Q: What does OFR2 give for orthorhombic HfMoSi₂Zr [Cmmm]?
A: The calculated bandgap energy is 0.00 eV.

Q: What does vdW-DF-cx give for the (10-10) surface of hexagonal Al₃RhSc₃Si₂ [P-62m] (22.8 Å thin film)?
A: The calculated bandgap energy is 0.00 eV.

Q: What does HSE give for YTiO3 [R3c] (remark: doubtful)?
A: The calculated bandgap energy is 1.60 eV.
Experiment gives YTiO3 (orthorhombic perovskite, Pnma) a band gap of 1.0 eV (Mott gap).

Task: estimate the HSE result for the (11-20) surface of hexagonal Ba₂CuLiP₂ [P-6m2] (6.4 Å thin film).
Answer: calculated bandgap energy 1.15 eV

Task: estimate the HSE result for a thin (100)-oriented layer of HfZn₄Zr (approximately 8 Å in thickness, {11-20}-oriented in the parent hexagonal frame, cadmium in place of the outermost zinc).
Answer: calculated bandgap energy 0.00 eV

Task: estimate the HSE result for cubic CaF₆Ti [Fm-3m].
Answer: calculated bandgap energy 7.13 eV

Q: What does HSE give for the (010) surface of orthorhombic CeO₄Sr₂ [Pbam] (15.4 Å thin film)?
A: The calculated bandgap energy is 3.97 eV.

Q: What does HSE give for the (010) surface of MgSc6Cu5 [Cmmm] (6.9 Å film)?
A: The calculated bandgap energy is 0.00 eV.

Q: What does GGA-PBEsol give for the (110) surface of cubic Ba₂LiO₆Ru [Fm-3m] (11.3 Å thin film)?
A: The calculated bandgap energy is 0.00 eV.

Q: What does SCAN+rVV10 give for the (101) surface of Rb2TeCl2Br4 [I4/m] (6.1 Å film)?
A: The calculated bandgap energy is 2.60 eV.

Q: What does HSEsol give for the (010) surface of orthorhombic Ni₂P₃Ti₄ [Amm2] (16.1 Å thin film)?
A: The calculated bandgap energy is 0.00 eV.

Task: estimate the GGA-PBEsol result for the (010) surface of orthorhombic Na₂PtS₂ [Immm] (13.2 Å thin film).
Answer: calculated bandgap energy 0.52 eV